Simulation summary

r²SCAN predicts that the Σ51 (1 1 10)[1-10] symmetric tilt grain boundary in bcc Ta has a shortest Ta-Ta contact of 2.59 Å.